First-principles data

clean (001) face of HfO2 in the monoclinic phase, surface O atom (bonded to 2 Hf, and to C of the adsorbate; 0.2 Å above the adsorbate-free surface's top heavy atom; one of 2 alike) beside intact adsorbed CoCp(CO)2, at a coverage of 0.95/nm² by r2SCAN+rVV10 (remark: the surface is metastable, as it has a lower form; a bond of the surface opens) -> shortest bond length O-Hf 2.15 Å, longest bond length O-Hf 2.34 Å, bond length O-C (to the adsorbate) 1.34 Å